Relaxed structures from a DFT study of interstitial B near the interface of HfO2/SiO2 on Si(001) (model 2)

They can include metastable forms and reference structures, such as a clean host or a free molecule. Learned potentials proposed many of the starting structures, and made any amorphous part.

A periodic cell (BH4Hf33O130Si122, net moment 1 μB), relaxed in HSE06:
290
Lattice="10.8885 0 0 0 10.8885 0 -0.2638 -0.329 39.0348" pbc="T T T"
O 7.938 7.933 0.235
O 2.712 8.042 0.3
O 2.657 2.531 0.383
Si 1.627 6.867 0.634
Si 9 9.13 0.582
Si 7.329 1.582 0.661
Si 8.946 3.394 0.747
Si 6.82 6.836 0.71
Si 1.562 1.385 0.764
Si 3.736 3.67 0.815
Si 3.824 9.157 0.767
Si 10.754 7.991 1.766
Si 5.448 2.485 1.88
Si 8.009 5.195 1.937
Si 10.754 2.497 1.975
Si 2.607 5.276 2.082
Si 5.35 7.998 2.101
Si 2.656 10.693 2.068
Si 8.077 10.72 2.061
Si 9.444 6.601 3.221
Si 4.078 1.171 3.334
Si 6.677 3.879 3.345
Si 1.2 9.306 3.284
Si 9.504 1.113 3.403
Si 1.192 3.909 3.354
Si 4.006 6.593 3.42
Si 6.682 9.399 3.416
Si 2.648 2.545 4.646
Si 8.098 7.97 4.642
Si 8.084 2.518 4.673
Si 5.349 5.218 4.744
Si 10.749 5.28 4.692
Si 2.588 7.975 4.674
Si 10.826 10.646 4.743
Si 5.335 10.721 4.779
Si 1.313 1.163 6.028
Si 9.415 3.895 6.047
Si 1.25 6.616 6.046
Si 6.733 6.613 6.029
Si 6.73 1.192 6.075
Si 3.971 3.881 6.08
Si 3.946 9.329 6.061
Si 9.432 9.306 6.068
Si 5.368 2.543 7.427
Si 10.817 2.526 7.367
Si 2.612 5.265 7.409
Si 8.067 5.258 7.407
Si 5.341 7.96 7.381
Si 10.798 7.96 7.423
Si 2.623 10.7 7.427
Si 8.072 10.693 7.409
Si 9.448 1.18 8.741
Si 6.703 9.315 8.745
Si 4.008 1.165 8.755
Si 1.262 3.892 8.752
Si 6.721 3.918 8.791
Si 3.982 6.621 8.774
Si 9.429 6.604 8.767
Si 1.258 9.333 8.781
Si 2.655 2.545 10.082
Si 8.132 2.571 10.122
Si 10.775 5.237 10.111
Si 5.345 5.271 10.14
Si 2.631 7.991 10.149
Si 8.068 7.965 10.114
Si 5.355 10.679 10.093
Si 10.75 10.674 10.11
Si 1.259 1.172 11.364
Si 6.757 1.157 11.383
Si 4.006 3.882 11.484
Si 1.221 6.606 11.456
Si 6.723 6.623 11.498
Si 9.39 9.322 11.509
Si 4.013 9.359 11.505
Si 9.467 3.926 11.561
Si 0.018 2.508 12.808
Si 5.44 2.482 12.755
Si 2.596 5.258 12.785
Si 8.029 10.731 12.835
Si 2.582 10.76 12.755
Si 8.044 5.281 12.922
Si 10.735 7.93 12.854
Si 5.416 8.022 12.866
Si 3.965 1.239 14.08
Si 9.487 1.173 14.111
Si 3.998 6.613 14.086
Si 1.256 9.349 14.084
Si 1.366 3.842 14.23
Si 6.723 3.799 14.23
Si 6.659 9.471 14.313
Si 9.338 6.68 14.352
Si 4.952 4.881 15.302
Si 3.385 3.104 15.411
Si 10.535 4.925 15.38
Si 2.803 8.16 15.357
Si 10.648 10.527 15.427
Si 8.376 2.655 15.533
Si 4.87 10.531 15.532
Si 8.277 8.455 15.685
O 9.417 3.856 15.893
O 3.867 9.285 15.887
O 9.53 9.456 15.993
H 0.409 0.271 16.608
O 2.079 7.457 16.63
H 5.253 5.23 16.719
O 0.432 5.34 16.723
O 8.053 1.891 16.934
O 5.049 0.391 16.978
O 3.792 2.699 16.978
O 7.563 8.323 17.171
Si 1.182 6.477 17.525
Si 4.647 1.676 17.895
O 0.023 7.363 18.209
Si 7.61 1.459 18.433
O 2.131 5.641 18.542
O 7.577 10.711 18.497
O 6.084 2.058 18.583
Si 7.576 9.101 18.601
O 3.593 1.492 19.141
O 3.893 7.442 19.078
O 8.887 8.603 19.421
O 4.15 9.965 19.402
O 8.648 2.033 19.542
O 6.32 8.546 19.491
Si 10.344 7.91 19.603
Si 3.068 6.201 19.715
Si 4.75 8.552 19.876
Si 3.631 0.336 20.238
O 4.173 5.184 20.266
O 0.566 8.793 20.3
O 10.466 3.816 20.564
O 9.963 6.608 20.559
Si 9.65 2.41 20.798
O 6.78 5.826 20.769
O 2.016 6.59 20.913
O 2.222 -0.105 20.955
O 10.738 1.169 20.99
Si 5.421 5.136 21.289
O 4.256 8.38 21.427
O 4.583 0.685 21.479
O 5.587 3.588 21.667
Hf 8.265 6.724 21.697
Hf 1.945 8.53 21.732
O 6.989 10.477 21.725
Hf 0.247 5.257 21.818
Si 1.013 0.565 21.923
O 8.785 2.458 22.176
O 9.105 8.657 22.248
Si 5.696 0.229 22.513
O 6.83 7.97 22.653
Si 7.703 9.371 22.682
O 0.671 10.043 22.699
O 9.212 5.462 22.799
O 5.09 5.772 22.803
O 1.664 1.602 22.927
O 0.575 7.393 22.985
O 0.008 3.729 23.059
O 2.03 5.054 23.132
O 6.087 1.502 23.445
O 2.927 8.211 23.526
Hf 5.43 3.545 23.603
Hf 4.926 7.74 23.632
O 5.401 9.996 23.678
Hf 9.134 3.342 23.915
Hf 1.629 3.216 24.117
Hf 10.371 8.894 24.052
O 8.137 10.076 24.071
O 3.692 2.839 24.287
O 7.223 4.005 24.256
Hf 1.959 6.592 24.474
O 8.955 7.76 25.009
Hf 6.71 0.407 25.218
O -0.116 2.436 25.213
O 3.823 6.579 25.181
O 8.285 1.881 25.268
O 6.148 7.548 25.303
O 0.652 5.255 25.361
O 0.075 10.278 25.441
O 0.654 7.852 25.615
O 5.24 4.402 25.828
O 9.111 4.505 25.907
O 5.845 1.988 26.091
O 2.062 3.362 26.132
Hf 9.981 6.369 26.141
Hf 9.823 0.859 26.312
Hf 3.947 2.765 26.382
Hf 7.187 3.622 26.371
Hf 7.506 8.581 26.473
O 5.733 10.076 26.456
O 8.231 10.503 26.544
Hf 5.175 6.317 26.758
Hf 0.23 3.728 27.011
O 3.103 8.829 27.235
Hf 1.197 9.453 27.179
O 3.381 0.997 27.251
O 6.861 5.258 27.507
O 8.964 7.564 27.516
O 9.745 2.35 27.7
O 0.07 0.079 27.903
O -0.174 5.557 27.867
O 6.265 7.808 27.862
Hf 4.498 10.152 28.133
O 3.828 6.241 28.247
O 7.24 2.813 28.276
O 3.936 3.534 28.264
O 1.123 2.706 28.499
O 0.737 8.011 28.465
Hf 2.912 1.957 29.137
O 6.485 10.151 29.091
O 2.312 10.032 29.216
Hf 9.936 7.119 29.319
Hf 2.715 7.773 29.285
O 4.601 0.856 29.458
Hf 10.543 1.429 29.491
Hf 7.196 4.526 29.481
Hf 6.605 1.302 29.563
O 8.624 0.825 29.708
O 4.464 8.655 29.661
O 8.921 5.418 29.753
O 5.989 6.072 29.939
Hf 6.396 8.163 29.912
Hf 4.157 4.841 29.963
O 8.548 8.43 30.144
O 5.679 3.234 30.231
O 1.598 1.273 30.528
O 2.845 3.414 30.637
O 2.8 6.136 30.555
O 10.518 10.505 30.796
O 10.529 2.839 31.042
O -0.118 6.39 30.998
O 1.733 8.249 31.079
Hf 1.62 10.217 31.212
Hf 8.542 10.334 31.256
O 7.852 3.853 31.371
O 6.948 1.162 31.518
Hf 9.775 4.672 31.571
O 6.751 9.298 31.722
Hf 1.573 2.733 32.091
O 5.014 4.826 32.053
O 3.36 10.203 32.203
Hf 6.247 2.956 32.273
Hf 1.585 6.532 32.258
O 0.887 4.573 32.508
O 5.516 7.389 32.509
B 3.872 2.2 32.83
O 1.084 0.685 32.949
Si 4.794 6.036 33.11
Si 6.255 8.681 33.145
O 4.78 1.301 33.212
O 8.882 10.37 33.234
O 9.067 5.293 33.297
O 3.247 6.326 33.343
Si 4.082 -0.212 33.522
O 0.598 7.56 33.621
O 5.248 9.668 33.957
O 7.503 8.4 34.133
O 6.496 3.327 34.181
Si 1.575 0.862 34.472
O 1.536 2.546 34.504
O 5.629 5.793 34.463
Si 8.605 9.537 34.596
O 3.02 0.152 34.701
Si 9.248 5.116 34.875
O 10.17 3.787 35.107
Si 0.045 7.613 35.114
Si 6.374 4.561 35.196
O 9.958 8.903 35.227
O 10.013 6.357 35.538
Si 0.772 3.516 35.628
O 0.642 0.373 35.686
O 7.859 4.965 35.675
O 1.621 4.848 35.834
O 7.923 10.369 35.83
O 1.325 7.501 36.138
O 5.458 4.274 36.488
Si 1.91 6.132 36.795
O 0.69 2.625 36.971
O 3.523 6.155 36.994
Si 0.181 1.088 37.071
O 9.474 1.053 37.202
Si 8.314 -0.071 37.331
Si 4.668 5.156 37.577
O 7.071 0.61 38.146
O 1.118 5.862 38.197
O 8.947 9.584 38.193
O 0.835 0.398 38.369
H 9.051 3.471 38.402
O 5.744 6.013 38.424
O 3.946 4.052 38.485
H 4.183 9.418 38.589

A periodic cell (BH4Hf33O130Si122, charge -1), relaxed in HSE06:
290
Lattice="10.8885 0 0 0 10.8885 0 -0.2638 -0.329 39.0348" pbc="T T T"
O 7.922 7.98 0.241
O 2.697 8.073 0.297
O 2.595 2.608 0.382
Si 1.61 6.902 0.616
Si 8.973 9.19 0.575
Si 1.51 1.438 0.685
Si 7.265 1.616 0.659
Si 8.891 3.432 0.74
Si 6.798 6.887 0.702
Si 3.809 9.209 0.711
Si 3.7 3.711 0.81
Si 10.728 8.028 1.744
Si 5.4 2.518 1.88
Si 10.715 2.53 1.948
Si 7.969 5.234 1.934
Si 2.613 10.739 1.998
Si 2.575 5.315 2.08
Si 5.314 8.048 2.08
Si 8.039 10.763 2.062
Si 9.415 6.636 3.204
Si 1.178 9.349 3.249
Si 4.024 1.194 3.307
Si 1.151 3.938 3.334
Si 6.635 3.914 3.338
Si 9.473 1.154 3.39
Si 3.979 6.636 3.404
Si 6.649 9.431 3.407
Si 2.607 2.571 4.626
Si 8.066 7.998 4.628
Si 8.049 2.551 4.661
Si 5.311 5.253 4.733
Si 10.715 5.309 4.675
Si 2.556 8.014 4.652
Si 10.797 10.675 4.719
Si 5.29 10.75 4.758
Si 1.28 1.186 6.013
Si 9.383 3.922 6.034
Si 1.221 6.645 6.023
Si 6.704 6.638 6.017
Si 9.404 9.333 6.048
Si 3.914 9.354 6.048
Si 6.692 1.216 6.054
Si 3.935 3.904 6.061
Si 10.783 2.547 7.352
Si 5.333 2.565 7.41
Si 2.578 5.288 7.391
Si 8.035 5.28 7.396
Si 5.31 7.982 7.367
Si 10.766 7.981 7.404
Si 2.59 10.722 7.414
Si 8.037 10.714 7.389
Si 3.979 1.183 8.74
Si 9.416 1.196 8.724
Si 1.232 3.909 8.736
Si 6.675 9.332 8.731
Si 6.691 3.933 8.776
Si 3.953 6.636 8.758
Si 9.401 6.622 8.753
Si 1.229 9.347 8.764
Si 2.626 2.559 10.069
Si 8.101 2.582 10.107
Si 10.745 5.25 10.098
Si 5.315 5.282 10.125
Si 2.602 8.003 10.134
Si 8.038 7.977 10.102
Si 5.326 10.693 10.08
Si 10.718 10.683 10.09
Si 1.231 1.175 11.345
Si 6.73 1.165 11.371
Si 1.196 6.613 11.442
Si 3.981 3.891 11.472
Si 9.439 3.933 11.546
Si 6.696 6.627 11.486
Si 9.364 9.33 11.496
Si 3.987 9.367 11.491
Si 5.415 2.488 12.745
Si 2.554 10.763 12.74
Si -0.011 2.505 12.787
Si 2.569 5.261 12.773
Si 10.71 7.935 12.841
Si 8.001 10.734 12.822
Si 8.016 5.281 12.913
Si 5.386 8.023 12.853
Si 3.942 1.235 14.066
Si 9.462 1.173 14.098
Si 3.969 6.613 14.078
Si 1.234 9.349 14.074
Si 1.345 3.829 14.207
Si 6.7 3.796 14.23
Si 9.32 6.677 14.339
Si 6.639 9.462 14.298
Si 4.926 4.88 15.293
Si 3.367 3.096 15.404
Si 10.516 4.912 15.353
Si 2.776 8.158 15.355
Si 10.624 10.526 15.413
Si 8.357 2.645 15.535
Si 4.853 10.523 15.51
Si 8.26 8.445 15.671
O 9.392 3.856 15.884
O 3.843 9.285 15.878
O 9.509 9.453 15.98
H 0.381 0.272 16.595
O 2.046 7.463 16.631
H 5.223 5.233 16.71
O 0.45 5.307 16.678
O 5.056 0.387 16.948
O 8.06 1.871 16.938
O 3.794 2.689 16.967
O 7.553 8.298 17.157
Si 1.187 6.432 17.51
Si 4.649 1.66 17.879
O 0.006 7.265 18.22
Si 7.609 1.425 18.435
O 2.165 5.574 18.482
O 7.562 10.676 18.489
O 6.085 2.036 18.571
Si 7.573 9.065 18.595
O 3.914 7.365 19.001
O 3.594 1.451 19.114
O 4.145 9.918 19.336
O 8.891 8.568 19.4
O 6.315 8.5 19.477
O 8.647 1.973 19.553
Si 10.329 7.844 19.603
Si 3.098 6.126 19.667
Si 4.731 8.498 19.81
Si 3.645 0.283 20.202
O 4.21 5.126 20.235
O 0.565 8.726 20.278
O 10.455 3.754 20.557
O 9.935 6.563 20.578
Si 9.651 2.347 20.815
O 6.805 5.7 20.812
O 2.235 -0.156 20.914
O 2.027 6.505 20.851
O -0.138 1.112 21.002
Si 5.414 5.045 21.315
O 4.19 8.314 21.34
O 4.613 0.631 21.426
O 5.543 3.496 21.709
Hf 8.259 6.636 21.737
Hf 1.984 8.443 21.672
Hf 0.259 5.178 21.824
O 6.978 10.423 21.822
Si 1.041 0.495 21.911
O 8.787 2.388 22.192
O 9.066 8.644 22.312
Si 5.62 0.123 22.551
O 6.787 7.862 22.612
O 0.711 9.953 22.66
O 9.226 5.369 22.816
O 5.062 5.696 22.81
Si 7.624 9.268 22.754
O 1.694 1.513 22.935
O 0.582 7.269 22.93
O 0.029 3.634 23.043
O 2.059 4.952 23.1
O 5.993 1.374 23.527
O 2.892 8.1 23.476
Hf 4.907 7.693 23.645
O 5.19 9.825 23.572
Hf 5.416 3.482 23.654
Hf 9.152 3.284 23.934
Hf 10.446 8.768 23.983
Hf 1.643 3.134 24.133
O 7.85 9.854 24.242
O 7.229 3.925 24.26
O 3.696 2.787 24.362
Hf 1.995 6.483 24.444
O 9.008 7.639 24.896
O -0.077 2.38 25.225
O 3.816 6.569 25.215
Hf 6.709 0.437 25.331
O 8.321 1.833 25.284
O 0.654 5.179 25.307
O 6.154 7.515 25.262
O 0.015 10.191 25.37
O 0.709 7.777 25.571
O 5.256 4.423 25.844
O 9.115 4.45 25.905
O 2.081 3.368 26.148
Hf 10.002 6.285 26.1
O 5.854 2.037 26.153
Hf 9.865 0.815 26.329
Hf 7.599 8.571 26.329
Hf 7.201 3.642 26.41
Hf 3.955 2.818 26.49
O 5.711 10.094 26.475
O 8.258 10.504 26.599
Hf 5.217 6.337 26.794
Hf 0.287 3.678 27.065
Hf 1.184 9.339 27.058
O 3.09 8.952 27.248
O 3.441 1.083 27.369
O 9.091 7.599 27.395
O 6.877 5.255 27.536
O 9.833 2.291 27.716
O -0.132 5.528 27.837
O 6.426 7.795 27.773
O 0.201 0.028 27.852
Hf 4.524 10.219 28.228
O 7.316 2.829 28.304
O 3.886 6.323 28.276
O 3.932 3.622 28.365
O 0.84 8.017 28.482
O 1.215 2.715 28.56
O 6.538 10.186 29.087
Hf 3.023 1.999 29.297
Hf 10.005 7.136 29.272
Hf 2.781 7.86 29.366
O 2.556 10.075 29.428
O 4.718 0.92 29.513
Hf 10.655 1.353 29.5
Hf 7.227 4.516 29.543
Hf 6.727 1.305 29.612
O 4.613 8.623 29.621
O 8.735 0.787 29.668
O 8.929 5.482 29.745
Hf 6.559 8.177 29.798
O 6.024 6.089 29.986
O 8.7 8.5 29.961
Hf 4.202 4.895 30.07
O 5.713 3.252 30.285
O 1.638 1.298 30.575
O 2.796 6.156 30.574
O 10.627 10.531 30.836
O 2.955 3.391 30.873
O 10.575 2.874 31.042
O -0.1 6.465 30.985
O 1.833 8.297 31.168
Hf 8.657 10.342 31.281
O 7.922 3.814 31.355
Hf 1.79 10.272 31.377
O 7.117 1.13 31.538
Hf 9.752 4.751 31.581
O 7.025 9.045 31.65
Hf 1.425 2.776 32.108
O 5.023 4.829 32.156
Hf 6.18 2.896 32.341
Hf 1.575 6.583 32.294
O 3.427 10.359 32.413
O 0.808 4.644 32.512
O 5.44 7.482 32.706
O 4.742 1.655 32.852
O 1.137 0.831 32.957
Si 6.385 8.726 33.124
Si 4.777 6.073 33.205
O 9.014 5.456 33.263
O 8.943 10.37 33.253
O 3.209 6.284 33.378
Si 4.407 0.183 33.525
O 0.607 7.643 33.642
O 5.703 10.069 33.629
O 6.598 3.379 34.2
O 7.576 8.396 34.185
O 1.476 2.718 34.394
Si 1.546 0.96 34.561
O 5.564 5.782 34.567
Si 8.636 9.579 34.634
Si 9.214 5.247 34.842
O 10.117 3.903 35.021
Si 0.067 7.697 35.142
B 3.397 0.375 35.241
Si 6.397 4.577 35.237
O 9.994 8.983 35.295
Si 0.721 3.635 35.549
O 10.019 6.444 35.535
O 0.293 0.619 35.566
O 7.855 5.092 35.69
O 1.583 4.954 35.783
O 7.945 10.442 35.841
O 1.345 7.574 36.165
O 3.574 0.259 36.493
O 5.515 4.255 36.551
Si 1.918 6.185 36.781
O 0.605 2.776 36.918
Si 0.044 1.254 37.025
O 3.533 6.162 36.973
Si 8.26 0.012 37.349
O 9.347 1.213 37.313
Si 4.679 5.176 37.571
O 6.985 0.623 38.171
O 1.125 5.892 38.185
O 8.918 9.665 38.206
O 0.742 0.524 38.29
H 8.991 3.554 38.41
O 5.734 6.067 38.416
O 3.944 4.113 38.513
H 4.164 9.461 38.532

A periodic cell (BH4Hf33O130Si122, charge -1), relaxed in HSE06:
290
Lattice="10.8885 0 0 0 10.8885 0 -0.2638 -0.329 39.0348" pbc="T T T"
O 7.94 7.941 0.251
O 2.713 8.053 0.319
O 2.663 2.54 0.397
Si 1.629 6.874 0.637
Si 9.003 9.139 0.588
Si 7.337 1.589 0.662
Si 8.951 3.403 0.749
Si 6.817 6.847 0.716
Si 1.566 1.393 0.763
Si 3.741 3.683 0.82
Si 3.827 9.166 0.777
Si 10.757 7.998 1.772
Si 5.454 2.493 1.882
Si 8.009 5.204 1.938
Si 10.758 2.506 1.978
Si 2.609 5.285 2.089
Si 5.352 8.009 2.114
Si 2.658 10.705 2.075
Si 8.082 10.729 2.068
Si 9.445 6.608 3.225
Si 4.082 1.181 3.338
Si 6.68 3.887 3.349
Si 1.202 9.314 3.289
Si 9.508 1.123 3.409
Si 1.194 3.916 3.36
Si 4.007 6.602 3.428
Si 6.686 9.41 3.425
Si 2.651 2.553 4.65
Si 8.1 7.977 4.647
Si 8.087 2.527 4.678
Si 5.352 5.226 4.748
Si 10.75 5.288 4.696
Si 2.589 7.984 4.681
Si 10.829 10.654 4.748
Si 5.337 10.732 4.785
Si 1.316 1.171 6.033
Si 6.735 6.621 6.034
Si 6.732 1.201 6.08
Si 3.974 3.889 6.085
Si 9.416 3.903 6.053
Si 1.251 6.624 6.05
Si 3.948 9.338 6.067
Si 9.434 9.314 6.072
Si 10.819 2.534 7.37
Si 5.37 2.551 7.431
Si 2.614 5.273 7.412
Si 8.069 5.266 7.411
Si 5.343 7.968 7.384
Si 10.799 7.968 7.426
Si 2.625 10.708 7.432
Si 8.074 10.701 7.412
Si 9.45 1.188 8.744
Si 6.705 9.322 8.748
Si 4.011 1.173 8.758
Si 1.264 3.9 8.755
Si 6.722 3.926 8.795
Si 3.983 6.628 8.777
Si 9.431 6.613 8.771
Si 1.26 9.34 8.783
Si 2.658 2.553 10.084
Si 8.135 2.578 10.122
Si 10.777 5.244 10.113
Si 5.346 5.278 10.141
Si 2.633 7.998 10.15
Si 8.069 7.973 10.117
Si 5.357 10.686 10.095
Si 10.751 10.679 10.109
Si 1.26 1.178 11.361
Si 6.759 1.164 11.383
Si 4.009 3.889 11.486
Si 1.223 6.614 11.456
Si 6.723 6.63 11.501
Si 9.391 9.33 11.51
Si 4.015 9.366 11.506
Si 9.468 3.933 11.562
Si 0.019 2.512 12.803
Si 5.443 2.489 12.754
Si 2.598 5.264 12.784
Si 8.03 10.739 12.834
Si 2.583 10.767 12.752
Si 8.046 5.288 12.922
Si 10.736 7.937 12.853
Si 5.415 8.028 12.867
Si 3.967 1.245 14.077
Si 9.488 1.182 14.109
Si 3.995 6.62 14.09
Si 1.259 9.356 14.082
Si 1.369 3.843 14.224
Si 6.725 3.806 14.231
Si 6.66 9.477 14.311
Si 9.341 6.687 14.353
Si 4.952 4.886 15.301
Si 3.386 3.107 15.41
Si 10.542 4.93 15.374
Si 2.799 8.167 15.362
Si 10.65 10.535 15.423
Si 8.378 2.662 15.536
Si 4.871 10.538 15.53
Si 8.278 8.461 15.683
O 9.42 3.865 15.89
O 3.868 9.292 15.883
O 9.532 9.462 15.985
H 0.41 0.278 16.603
O 2.066 7.476 16.634
H 5.255 5.235 16.717
O 0.458 5.338 16.705
O 8.056 1.897 16.932
O 5.049 0.402 16.97
O 3.792 2.702 16.975
O 7.558 8.33 17.161
Si 1.188 6.475 17.531
Si 4.647 1.681 17.898
O 0.012 7.334 18.215
Si 7.613 1.464 18.436
O 2.151 5.639 18.529
O 7.57 10.716 18.483
O 6.087 2.067 18.574
Si 7.576 9.105 18.598
O 3.595 1.495 19.139
O 3.896 7.444 19.06
O 8.899 8.62 19.394
O 4.153 9.973 19.379
O 8.65 2.035 19.539
O 6.318 8.546 19.477
Si 10.338 7.901 19.61
Si 3.079 6.204 19.713
Si 4.746 8.558 19.864
Si 3.629 0.331 20.233
O 4.189 5.194 20.262
O 0.571 8.783 20.286
O 10.461 3.824 20.552
O 9.945 6.606 20.565
Si 9.651 2.42 20.805
O 6.79 5.81 20.788
O 2.216 -0.103 20.938
O 2.018 6.587 20.9
O 10.738 1.176 20.988
Si 5.42 5.138 21.312
O 4.245 8.392 21.409
O 4.585 0.672 21.471
O 5.566 3.589 21.688
Hf 8.267 6.705 21.734
Hf 1.943 8.524 21.736
O 6.983 10.455 21.701
Hf 0.253 5.252 21.832
Si 1.013 0.563 21.92
O 8.778 2.468 22.172
O 9.107 8.64 22.227
Si 5.701 0.211 22.503
O 6.836 7.965 22.663
Si 7.714 9.365 22.667
O 0.668 10.038 22.686
O 9.237 5.454 22.826
O 5.086 5.792 22.808
O 1.674 1.592 22.923
O 0.019 3.698 23.037
O 0.577 7.39 22.974
O 2.029 5.052 23.122
O 6.107 1.485 23.423
O 2.93 8.209 23.52
Hf 5.441 3.505 23.628
Hf 4.931 7.735 23.654
O 5.409 9.985 23.671
Hf 9.148 3.337 23.928
O 8.169 10.094 24.032
Hf 1.638 3.213 24.116
Hf 10.368 8.897 24.064
O 7.237 4.001 24.248
O 3.69 2.816 24.281
Hf 1.957 6.59 24.476
O 8.953 7.765 25.008
Hf 6.732 0.402 25.211
O -0.101 2.433 25.21
O 3.818 6.581 25.185
O 8.301 1.872 25.259
O 0.643 5.247 25.335
O 6.147 7.542 25.312
O 0.089 10.276 25.436
O 0.652 7.845 25.603
O 5.236 4.398 25.81
O 9.113 4.504 25.903
O 5.851 1.999 26.034
O 2.075 3.38 26.123
Hf 9.983 6.367 26.144
Hf 9.834 0.855 26.317
Hf 3.949 2.751 26.39
Hf 7.189 3.636 26.379
O 5.746 10.082 26.45
Hf 7.493 8.571 26.497
O 8.245 10.487 26.522
Hf 5.164 6.305 26.778
Hf 0.241 3.722 27.014
O 3.393 0.984 27.245
O 3.112 8.814 27.233
Hf 1.209 9.454 27.201
O 6.849 5.262 27.499
O 8.949 7.542 27.518
O 9.749 2.353 27.69
O 0.068 0.073 27.9
O -0.151 5.552 27.852
O 6.231 7.814 27.866
Hf 4.508 10.129 28.138
O 7.23 2.812 28.262
O 3.951 3.519 28.256
O 3.816 6.227 28.257
O 1.135 2.675 28.477
O 0.726 7.997 28.453
Hf 2.922 1.949 29.148
O 6.484 10.135 29.087
O 2.294 10.01 29.204
Hf 9.926 7.108 29.334
Hf 2.705 7.763 29.296
O 4.597 0.828 29.458
Hf 10.54 1.426 29.499
Hf 7.189 4.504 29.518
Hf 6.603 1.3 29.563
O 8.621 0.806 29.66
O 8.933 5.389 29.715
O 4.454 8.646 29.675
O 6.002 6.078 29.926
Hf 6.389 8.149 29.932
Hf 4.158 4.827 29.99
O 8.537 8.417 30.14
O 5.666 3.201 30.227
O 1.602 1.254 30.528
O 2.817 3.422 30.605
O 2.798 6.137 30.57
O 10.499 10.516 30.802
O 10.509 2.823 31.023
O -0.146 6.37 31.01
O 1.687 8.237 31.067
Hf 1.6 10.208 31.228
Hf 8.515 10.356 31.254
O 7.828 3.858 31.362
O 6.979 1.116 31.498
Hf 9.743 4.634 31.561
O 6.751 9.287 31.73
O 5.011 4.868 32.013
Hf 1.609 2.708 32.108
O 3.33 10.149 32.221
Hf 6.13 2.868 32.331
Hf 1.565 6.505 32.255
O 0.884 4.554 32.514
O 5.502 7.397 32.511
B 3.899 2.22 32.754
O 1.051 0.66 32.961
Si 4.776 6.039 33.095
O 4.814 1.257 33.155
Si 6.241 8.684 33.154
O 8.87 10.371 33.239
O 9.07 5.28 33.303
O 3.231 6.328 33.349
Si 4.082 -0.2 33.502
O 0.589 7.555 33.622
O 5.236 9.662 33.963
O 7.49 8.399 34.146
O 6.483 3.305 34.216
Si 1.599 0.864 34.459
O 1.53 2.549 34.508
O 5.609 5.783 34.452
Si 8.597 9.535 34.592
O 3.038 0.158 34.705
Si 9.239 5.114 34.877
O 10.157 3.786 35.14
Si 0.033 7.612 35.109
Si 6.363 4.562 35.187
O 9.947 8.902 35.234
O 10.007 6.354 35.546
Si 0.768 3.514 35.627
O 0.67 0.375 35.69
O 7.845 4.981 35.675
O 1.617 4.847 35.845
O 7.924 10.369 35.838
O 1.311 7.506 36.144
O 5.46 4.297 36.502
Si 1.899 6.138 36.791
O 0.7 2.628 36.98
O 3.512 6.171 37.007
Si 0.201 1.088 37.062
O 9.491 1.05 37.21
Si 8.326 -0.067 37.328
Si 4.663 5.176 37.577
O 7.086 0.617 38.154
O 1.116 5.872 38.206
O 8.952 9.589 38.204
O 0.846 0.401 38.374
H 9.057 3.478 38.405
O 5.729 6.039 38.438
O 3.95 4.073 38.499
H 4.187 9.426 38.599
